Calculated properties

- tetragonal Ag3 Sb1 Se4 [I4̄2m, tetragonal]: HSE06 computed Eg (direct) 0.51 eV, computed SOC-corrected band gap 0.42 eV
- monoclinic Ag8 Cd4 Fe1 S4 Se12 Sn3 [Cm, monoclinic]: r2SCAN+rVV10 formation energy -0.37 eV/atom
- tetragonal zinc gold aluminum sulfide Zn₂AuAlS₄ [I4̄2m, tetragonal]: r2SCAN electronic contribution to the dielectric constant 6.08, frequency of the lowest Γ-point optical mode 22 1/cm, maximum phonon frequency ω_max at Γ (with NAC) 483 1/cm
- hexagonal La-Co-Ga compound LaCo₃Ga₂ [P6/mmm, hexagonal]: r2SCAN D_calc 8.11 g/cc, E_compound − E_competing phases 158 meV per atom, cohesive energy 4.22 eV/atom, electronic DOS g(EF) 0.71 per eV per atom
- SrHgIn3 [I4mm]: r2SCAN+rVV10 V/N 27.3 Å3/atom
- Y2Te5 [P4/nmm]: r2SCAN formation energy -1.19 eV/atom
- cubic vanadium gallium germanide V₆GaGe [Pm3̄, cubic]: r2SCAN (remark: the magnetic order is undecided) maximum on-site magnetic moment 0.96 Bohr magnetons, volume magnetization μ0M 0.00 T, absolute value of the spin polarization at EF 0.00 %, E(lowest non-FM order) − E(FM) -2 meV per magnetic atom
- monoclinic calcium lanthanum nitride CaLaN₄ [C2, monoclinic]: r2SCAN V/N 13.9 Å3/atom
- cubic nickel selenide Ni₅Se₈ [F4̄3m, cubic]: r2SCAN+rVV10 formation energy -0.34 eV/atom
- cubic indium monotelluride (InTe) [Fm3̄m, cubic], neutral In vacancy defect (Vac(In)): r2SCAN+rVV10 vacancy-induced Δμ_tot 0.00 Bohr magnetons
- AcMg9Ag2 [I41/amd]: r2SCAN formation energy -0.16 eV/atom
- zinc silicate-III [Pnma, orthorhombic], Co substitutional on Zn (Co(Zn)): the study of a defect in HSE06 (with r2SCAN's lattice and size correction) depth of the defect donor level from the conduction band edge (HSE06 hybrid functional) 3.58 eV, distance of the deepest charge transition level from the closer band edge, calculated with HSE06 1.12 eV
- ilmenite cadmium metastannate, neutral O vacancy defect (Vac(O)), O-rich conditions: r2SCAN formation enthalpy 4.01 eV
- tetragonal strontium lead bismuth oxide Sr₇PbBi₂O₂ [I4/mmm, tetragonal], treated as non-magnetic: r2SCAN+rVV10 formation energy -1.72 eV/atom
- cubic yttrium gallium selenide Y₄GaSe₃ [Pm3̄m, cubic]: r2SCAN+rVV10 formation energy -1.78 eV/atom
- Ruddlesden-Popper Ba2SnO4 [I4/mmm]: HSE06 with spin-orbit coupling where it matters, over all directions effective mass of electrons 0.39 m_e
- monoclinic B1 Se3 Zr3 [P2₁/m, monoclinic]: r2SCAN D_calc 5.95 g/cc, E_compound − E_competing phases 65 meV per atom, cohesive energy 5.80 eV/atom, electronic DOS g(EF) 0.25 per eV per atom
- Al2CS [Pna21]: r2SCAN total magnetic moment per atom 0.00 μ_B/atom
- tetragonal Nb-Au compound NbAu [P4/nmm, tetragonal]: r2SCAN V/N 17.8 Å3/atom
- MnFe4Ga [P3m1]: r2SCAN G 66 GPa, elastic modulus 171 GPa
- BiCu3S4 [I-42m]: r2SCAN formation energy -0.29 eV/atom
- orthorhombic Dy-Pd-Al compound DyPdAl [Pnma, orthorhombic]: r2SCAN V/N 19.6 Å3/atom
- A15 Zr₃Sn, (100) slab: BEEF-vdW, on RPBE's structures E_ads(O) from BEEF-vdW -3.35 eV
- triclinic F48 Ge7 Pb8 W1 [P1̄, triclinic]: PBE0 (remark: the magnetic order is undecided) total magnetic moment per atom 0.03 μ_B/atom